Computed values

Li2TlAlO4 (No. 121) | r²SCAN with spin–orbit coupling | valence spin splitting 21 meV | conduction spin splitting 0.00 meV
K2AcNpO6 (No. 14) | r²SCAN with spin–orbit coupling | valence spin splitting 0.00 meV | valence spin splitting coefficient α 0.00 eV Å | conduction spin splitting 0.00 meV | conduction spin splitting coefficient α 0.00 eV Å
Na2TlAlF6 (No. 146) | r²SCAN with spin–orbit coupling | valence spin splitting 6 meV | conduction spin splitting 19 meV | conduction spin splitting coefficient α 0.24 eV Å
Ag3TiF7 (No. 160) | r²SCAN with spin–orbit coupling | valence spin splitting 4 meV | conduction spin splitting 0.00 meV
RbPd2O3 (No. 166) | r²SCAN with spin–orbit coupling | valence spin splitting 0.00 meV | valence spin splitting coefficient α 0.00 eV Å | conduction spin splitting 0.00 meV | conduction spin splitting coefficient α 0.00 eV Å
C6H6ClN3O2 (No. 7) | r²SCAN with spin–orbit coupling | valence spin splitting 0.00 meV | conduction spin splitting 0.00 meV
Li2Nb4O11 (No. 15) | r²SCAN with spin–orbit coupling | valence spin splitting 0.00 meV | valence spin splitting coefficient α 0.00 eV Å | conduction spin splitting 0.00 meV | conduction spin splitting coefficient α 0.00 eV Å
K3Y2BiO6 (No. 12) | r²SCAN with spin–orbit coupling | valence spin splitting 0.00 meV | valence spin splitting coefficient α 0.00 eV Å | conduction spin splitting 0.00 meV | conduction spin splitting coefficient α 0.00 eV Å